Y2MoO6 [C2/c] was studied in HSE06, where its calculated direct band gap equals 3.44 eV and its calculated electronic band gap Eg with SOC included equals 3.43 eV.

Y₃InS₆ [Pnnm, No. 58] was studied in HSE06, where its calculated direct band gap equals 1.86 eV and its calculated electronic band gap Eg with SOC included equals 1.86 eV.